crystal & space group & system & method & remark & result \\
\hline
tetragonal Nb$_{4}$N$_{3}$ & I4/mmm & F bound to the N vacancy, energetically preferred inequivalent N site, F surrounded by 6 Nb, with vacancy formation, μ(F) set by HF giving off H$_{2}$, removed N relative to the element & r²SCAN & not checked against measurements & energy of solution ΔE$_{sol}$ (ZPE not included) 3.18 eV; zero-point-corrected energy of solution ΔE$_{sol}$ 3.11 eV \\
cubic AlMo$_{3}$ & Pm$\bar{3}$n & gallium atom occupying an aluminum lattice site & r²SCAN & not checked against measurements & Ga impurity formation energy, referenced to bulk Ga and bulk Al 0.26 eV \\